## vacuum-separated HfO₂ (112) slab containing 8 cation planes and constructed from the tetragonal structure (space group P42/nmc), indexed on a 3.6 × 3.6 × 5.2 Å cell, 1×2 cell, bare
r²SCAN on r²SCAN+rVV10 geometries results
remark: not checked against measurements
energy of the parent bulk crystal relative to the bulk monoclinic (P21/c) phase: 147.5 meV per cation

## isolated slab with 5 metal-atom layers built from bulk ferroelectric Pca21 Hf₀.₅Zr₀.₅O₂ in the (111) orientation, polar axis c, Hf and Zr in alternate planes, with 1 H2O taken up on each face per 45 Å² cell
r²SCAN on r²SCAN+rVV10 geometries results
remark: not checked against measurements
energy of the parent bulk crystal relative to the bulk monoclinic (P21/c) phase: 54.6 meV per cation

## vacuum-separated ZrO₂ (110) slab containing 2 cation planes and constructed from the tetragonal structure (space group P42/nmc), indexed on a 3.6 × 3.6 × 5.2 Å cell, with 2 × (O replaced by 2 F) on each face per 26 Å² cell
HSE06 on r²SCAN+rVV10 geometries results
remark: not checked against measurements
energy of the parent bulk crystal relative to the bulk monoclinic (P21/c) phase: 95.3 meV per cation